Simulation summary

[GGA-PBEsol] Ru3PtCu2Al2 [Fmmm] (remark: doubtful: the cell and its end members may not have kept one structure): energy of mixing from Pt2CuAl and Ru2CuAl in the P4/mmm structure = 20.55 meV/atom